LiNbO3-type FeInO3 in R3c by hybrid DFT (HSE06) => theoretical band-gap energy 3.62 eV
ThHf2N4 in Cmcm by HSE06 with spin-orbit coupling => E<sub>g</sub>,dir − E<sub>g</sub> (HSE06+SOC) 0.49 eV, SOC-induced band gap narrowing (HSE06) 0.02 eV
Ti2Ta2In in I4/mmm by r2SCAN, from the optical spectrum => free-carrier plasma energy 4.47 eV
orthorhombic Ga<sub>2</sub>Y<sub>4</sub>O(001) in Cmce by DFT (r2SCAN) => surface energy γ 1.10 J m-2
weberite-type La3TaO7 in Cmcm, (101) surface by DFT (r2SCAN) => surface energy γ 0.88 J m-2
hexagonal GaLuO<sub>3</sub> in P6<sub>3</sub>cm by hybrid DFT (HSE06) => volume 11.9 Å3/atom
hexagonal Rh<sub>7</sub>Ru<sub>3</sub> in P-6m2 by DFT (r2SCAN) => modulus of elasticity in shear 165 GPa, elastic modulus (E) 417 GPa
orthorhombic AuZnCsSe<sub>2</sub> in Cmme by derived from AMSET without the carriers' screening of phonons (r2SCAN's bands fitted to HSE06's, with spin-orbit coupling), and from the phonons' Boltzmann equation (r2SCAN) => figure of merit zT at 900 K and optimal electron doping, with κ<sub>l</sub> scaled from its 300 K value 1.663
rhombohedral CaTiB<sub>2</sub>O<sub>6</sub> in R-3 by DFT (r2SCAN) => enthalpy of formation -3.05 eV/atom
iridarsenite (iridium diarsenide) by HSEsol => magnetic moment per atom 0.00 μB per atom
triclinic BaSb<sub>8</sub> in P-1 by hybrid DFT (HSE06) => theoretical minimum direct energy gap 0.85 eV
Hf2ON in P-3m1 by optB86b-vdW => volume 11.7 Å3/atom
cubic PbNi<sub>6</sub>Y<sub>12</sub> in Im-3 by DFT (r2SCAN) => mass per unit volume 5.82 g/cm^3, decomposition energy (negative if stable) -8 meV per atom, atomization energy per atom 4.59 eV/atom, N(E<sub>F</sub>) 0.85 per eV per atom
cubic cadmium pyrotantalate in Fd-3m by an optimally tuned hybrid with spin-orbit coupling => theoretical band-gap energy 3.96 eV; vs expt.: band gap = 3.35 eV
tetragonal MoSc<sub>2</sub>O<sub>6</sub> in P4<sub>2</sub>/mnm by r2SCANh => theoretical minimum direct energy gap 2.93 eV, mass per unit volume 4.49 g/cm^3, decomposition energy (negative if stable) 56 meV per atom
BaRuTeO6 in P312 by DFT (r2SCAN) => volume 15.4 Å3/atom
orthorhombic SnCaSr in Pnma by Boltzmann equation in r2SCAN => coherence fraction κ<sub>C</sub>/(κ<sub>P</sub> + κ<sub>C</sub>) at 300 K from r2SCAN BTE calculations 5.41 %, ratio of κ<sub>L</sub> in the most conductive direction to that in the least conductive at 300 K (Boltzmann transport, r²SCAN) 1.18, worst-direction phonon thermal conductivity k<sub>ph</sub> at 300 K (Boltzmann transport, r2SCAN) 1.87 W/(m·K), average relative linewidth ⟨Γ/ω⟩ at 300 K from the r2SCAN phonon Boltzmann equation 1.33 %, directionally averaged lattice thermal conductivity κ<sub>L</sub> at 300 K from the r2SCAN phonon BTE 2.02 W/(m·K)
triclinic ZrBi<sub>6</sub>O<sub>12</sub> in P1 by hybrid DFT (HSE06) => theoretical band-gap energy 2.57 eV
AuSb in Fm-3m by r2SCAN+rVV10, harmonic => lowest zone-centre optical mode frequency calculated with r2SCAN (negative if imaginary) 122 cm⁻¹, highest optical phonon frequency at the Gamma point calculated with r2SCAN without LO/TO splitting 122 cm⁻¹, lowest r2SCAN phonon frequency at zone-boundary points q = G/2 (negative if imaginary) 38 cm⁻¹, r²SCAN minimum phonon frequency (negative if imaginary, otherwise set to 0) 0 cm⁻¹, highest r2SCAN phonon frequency 139 cm⁻¹, average phonon frequency (r2SCAN) 86 cm⁻¹
Ru5CuAl6 in P-3m1, spin-orbit: if heavy by linear response in r2SCAN => r2SCAN electron-phonon coupling constant λ including any spin-orbit correction 0.20
AuAlS2 in R-3m by hybrid DFT (HSE06) => magnetic moment per atom 0.00 μB per atom
trigonal NdCaNaF<sub>6</sub> in P3 by DFT (r2SCAN) => lattice thermal conductivity along the a axis at 300 K from the Boltzmann transport equation with r2SCAN 2.42 W/(m·K), b-axis κ<sub>l</sub> at T = 300 K obtained by solving the BTE with the r²SCAN functional 2.42 W/(m·K), lattice thermal conductivity along the c axis at 300 K (BTE, r2SCAN) 3.96 W/(m·K), phonon mean free path at 50% cumulative lattice thermal conductivity at 300 K (BTE, r2SCAN) 10.0 nm, mean κ<sub>lat</sub> at 300 K with no phonon–isotope scattering (r2SCAN phonon BTE) 2.94 W/(m·K), r2SCAN BTE 4ph share of heat-carrying phonon scattering at T = 300 K 7.4 %
PaHfCo2 in P21/m, (100) surface, no spin by DFT (r2SCAN) => E<sub>vac</sub> − E<sub>F</sub> 3.19 eV
rhombohedral potassium metaborate in R-3c by hybrid DFT (HSE06) => theoretical band-gap energy 5.98 eV